DFT results

a learned potential (on structures that it relaxed and DFT didn't) predicts that ferroelectric LiTaO3 [R3c] (ion: O, by: vacancy, directions: 3) has an O vacancy migration barrier for 3D diffusion (machine-learning potential) of 0.98 eV.